Within PBEsol ΔSCF on HSE06 geometries, a C atom (bonded to 1 C at 1.53 Å and 3 Si at 1.94 to 1.99 Å; 1.7 Å from the defect's centre; 5.4 Å into the 4H-SiC from the interface) at a Si vacancy (charge +2; 5.3 Å into the 4H-SiC from the interface) in a stack of SiO2 layer on the 4H-SiC(11-20) surface (remark: atoms' shifts narrowly missed their lab check; one small model of the interface; atoms move off their sites) is found to have a C 1s core-level shift relative to the same atom in the defect-free structure of 1.58 eV, a C 1s initial-state shift referenced to the same atom without the defect of 1.80 eV and a C 1s chemical shift due to final-state effects, relative to the same atom in the defect-free system of -0.22 eV.
Within HSE06+D3(BJ), H at an interstitial site near the interface between the WS2 monolayer and its amorphous HfO2 overlayer (0.4 Å on the monolayer WS2 side of interface 2, bonded to 1 oxygen at charge +1 but to 1 hafnium at charge -1) (remark: one site in one model; one charge is only metastable; this method missed its lab check; includes rebonding) is found to have a ΔQ (+1/0) of 8.8 amu^½ Å.
Within r²SCAN, the (Al_{Si} + Si_{N}) complex in β-Si3N4 in P6_3/m (at the N site with 3 Si neighbors (average distance 1.73 Å), spin moment 0 μB in the +2 charge state and 1 μB in the +1 charge state) (remark: it has rearranged away from the named sites; one charge is never the lowest (negative U)) is found to have a ΔQ (+2/+1) of 4.43 amu^½ Å and a ΔR_max between charge states +2 and +1 of 0.55 Å.
Within HSE06, the (C_{O} + Sn_{Hf}) complex in monoclinic HfO2 in P2_1/c (charge -1, spin 1/2, on the O site with 4 Hf at a mean 2.20 Å, about C1 symmetry, nucleus: O with 3 Hf at 2.08 to 2.14 Å, 2.68 Å from the atom with the most spin) (remark: this charge is never the stable one) is found to have a spin-up minus spin-down p occupation in the atom's PAW sphere of 0.034 electrons.
InMe3 adsorbed on bare rutile GeO2(110) (coverage 0.93 per nm², reacted: split into InC2H6 (on O) and CH3 (on Ge), 1 In-C bond opened) was studied in HSE06-D3//r2SCAN+rVV10 (remark: not checked against measurements; depends on the slab's thickness), where its adsorption energy with surface reaction, referenced to the gas-phase molecule (exothermic negative) equals -3.09 eV.
The reaction H2(g) → H* + H* (dissociative adsorption) at the two atoms of one dimer (bare As and bare As) on clean InAs(001)(2×4)-β2 (top dimer, 2.96 nm² surface cell) was studied in r2SCAN+rVV10 (remark: not checked against measurements), where its reactant adsorption energy (negative if bound) equals -0.09 eV and its energy change on going from the separated reactants to the product equals 0.76 eV.
The band of the rock of CH3 bonded to Si (the 3rd highest in wavenumber of 3 such; one mode per cell) at the reacting site before the step SiMe3* → SiMe2* + Me* (earlier: SiMe3(NMe2) dissociates at its bond to NMe2) on bare Ir(111) (1.0 nm² cell) was studied in r2SCAN+rVV10 (remark: not checked against measurements), where its IIR per cell (E ⊥ surface) equals 0.0 km/mol.
Within B3LYP-D4/C-PCM with no outer waters, aqueous [Au(C2O4)2]⁻ (square planar, singlet, ligand bound by 4 carboxyl O; ligand, in any protonation state: oxalate) is found to have a ZPVE of 140.6 kJ mol⁻¹ and a number of atoms coordinated to Au of 4.
the reaction Ru(cymene)(tmm)* + O* → Ru(cymene)* + CH2C(CH2)CH2O* on Ru(0001) precovered with 5.0 O per nm² (1.59 nm² cell, cymene: p-cymene, tmm: trimethylenemethane) was studied in harmonic transition-state theory on RPBE//rev-vdW-DF2 (remark: a lower minimum lies just before the saddle; DFT didn't follow the whole path; may be too fast, as any rise to the separated fragments isn't counted), where its common logarithm of the rate constant of the forward reaction in s⁻¹ per site, at 200 °C and unit coverages equals 12.2, its common logarithm of the rate constant of the forward reaction in s⁻¹ per site, at 300 °C and unit coverages equals 12.4 and its common logarithm of the rate constant of the forward reaction in s⁻¹ per site, at 400 °C and unit coverages equals 12.5.
A C atom (in C3H9Si; bonded to 3 H and Si; one of 3 alike) of reacted SiMe3Cl (split into C3H9Si (on O) and Cl (on La)) on La2O3(0001) (hexagonal, hydroxylated, 10.0 OH/nm²) (coverage 0.83 × 10¹⁴ cm⁻²) was studied in r2SCAN ΔSCF on r2SCAN+rVV10 geometries (remark: not checked against measurements; one of several forms of this termination; the surface is metastable, as it has a lower form; other products may be lower; a little less sure, as it converged slowly), where its C 1s core-level shift with respect to C bound to 3 H and Si in gaseous trimethylchlorosilane equals -2.30 eV and its core-hole screening contribution to the carbon 1s shift relative to C bonded to 3 H and Si in gaseous Me3SiCl equals -1.17 eV.
A Si atom (bonded to 3 O at 1.74 to 1.93 Å; 3.2 Å from the defect's centre; 1.1 Å into the amorphous SiO2 from the interface) at an O vacancy with 2 La in place of Hf and Zr beside it (charge -2; 0.8 Å into the orthorhombic Hf0.5Zr0.5O2 from the interface) in a stack of layer of (100)-oriented o-Hf0.5Zr0.5O2 with an amorphous SiO2 underlayer was studied in r2SCAN ΔSCF on HSE06 geometries (remark: atoms' shifts narrowly missed their lab check; one small model of the interface; the alloy is an ordered stand-in; the frozen core made Si's shifts 12% too large in test molecules), where its Si 2p core-level shift relative to the same atom in the defect-free structure equals -2.35 eV.
Within HSE06 on r2SCAN geometries, Sn_i in amorphous La2O3 (charge state +3, EF at midgap, averaged over the lowest-energy site of each cell) (remark: not checked against measurements; a learned potential made the glass; the glass settled further in some cells; this method may prefer other sites) is found to have a solution energy relative to a free Sn atom of -2.76 eV.